Simulation summary

| Compound | Space group | Case | Functional | Result |
|---|---|---|---|---|
| WNbSi4 | P21/m | +2.4% equibiaxial strain in (001) | PBEsol | longest distance from W to its first shell of neighbours 2.718 Å; strain normal to the (001) plane -0.637 % |
| MoWTaP3 | Amm2 | - | PBEsol | longest distance from W to its first shell of neighbours 2.464 Å |